[PBEsol] hexagonal InGaO3 (P63/mmc) (remark: doubtful): lattice thermal conductivity across the c axis at 300 K = 22.64 W/(m K)
[PBEsol] calcite-type cadmium carbonate, +1.5% axial strain in the [0001] direction (remark: doubtful): lattice thermal conductivity across the c axis at 300 K = 3.902 W/(m K)